Computed values

compound; case; theory; net spin moment of the cell [μB]; largest spin moment on one atom [μB]
B1 BaO; Si at the O position (Si_O), 12.5% Si doping; MVS; 2.008; 0.502